DFT results

* a free-standing (101) film of 8 cation layers cut from polar orthorhombic (Pca21) Hf0.5Zr0.5O2, polar axis c, Hf and Zr in alternate planes, with 1 × (O replaced by 2 Cl) on each face per 37 Å² cell: PBEsol on r2SCAN+rVV10 geometries (remark: not checked against measurements) relative energy of the parent bulk polymorph, referenced to bulk monoclinic P21/c 55.2 meV per cation
* unsupported (110) nanosheet comprising 2 cationic layers of t-HfO2 (P42/nmc), bare slab, lateral cell dimensions optimized, areas based on the original cut, indices in the 3.6 × 3.6 × 5.2 Å basis: r2SCAN on r2SCAN+rVV10 geometries (remark: not checked against measurements) relative energy of the parent bulk polymorph, referenced to bulk monoclinic P21/c 147.5 meV per cation